Calculated properties

- ordered InP0.5Sb0.5 in P-4m2: PBE+D3 lowest optical phonon at the zone centre (negative if imaginary) 34.32 cm⁻¹
- LaAg2 in Imma: LDA (VWN) density of states within about 0.2 eV of the Fermi level 0.827 states/eV per atom
- NiFe2Cr2O8 in Cmce: PBE+U volume 11.2 Å³ per atom
- PrFeTl in Pnma: DFT (PBE) formation energy 0.09 eV per atom
- Sn4SSeTe2 in Pm: rev-vdW-DF2 density 5.934 g/cm³, mean distance to the nearest neighbour 2.840 Å, lattice constant a 4.640 Å, lattice constant b 4.292 Å, lattice constant c 11.82 Å, β of the conventional cell 90.31 °
- Ba2TiSnO6 in Fm-3m: DFT (PBE) (remark: without LO-TO splitting) highest zone-center phonon frequency 717 cm⁻¹
- MoWS4 in P-6m2, -2% biaxial strain in the (0001) plane: PBE+D3(BJ) volume 16.8 Å³ per atom
- SbB3N4 in Pmm2: GFN1-xTB (tight binding) density of states within about 0.2 eV of the Fermi level 0.322 states/eV per atom
- LiSb in P4/mmm: DFT (PBEsol) volume 21.1 Å³ per atom
- PbSb4Te7 in P-3m1: HSE06@PBE (remark: doubtful: the step to a band edge, which was taken from another method's bands, may not hold here) calculated smallest direct gap 0.162 eV
- CoPtCu in P3m1, +1.6% biaxial strain parallel to (0001): DFT (PBEsol) lattice constant a 2.681 Å, lattice constant c 6.215 Å, density 13.63 g/cm³, mean distance to the nearest neighbour 2.527 Å, shortest distance from Pt to its first shell of neighbours 2.601 Å, longest distance from Pt to its first shell of neighbours 2.681 Å
- CsRbAgAsCl6 in F-43m: MACE-MPA-0 (machine-learned potential) longitudinal speed of sound in a polycrystal 3.157 km/s, transverse speed of sound in a polycrystal 1.503 km/s, elastic Debye temperature 163.1 K
- ordered Ga0.5Al0.5N in P3m1, -2.4% biaxial strain parallel to (0001): PET-OMAD-S (machine-learned potential) lowest optical phonon at the zone centre (negative if imaginary) 168.8 cm⁻¹
- PtRhAl4 in P4/mmm, +4.5% strain applied along the [100] axis: DFT (PBEsol) lattice constant c 5.501 Å, density 6.411 g/cm³, mean distance to the nearest neighbour 2.560 Å, shortest distance from Pt to its first shell of neighbours 2.553 Å, longest distance from Pt to its first shell of neighbours 2.751 Å, mean transverse strain -0.611 %
- ordered In0.5Sc0.5N in P3m1: PET-MAD-S 1.6 (machine-learned potential) formation energy -1.02 eV per atom
- ω-titanium: GFN1-xTB (tight binding) energy relative to the hcp structure 153.9 meV/atom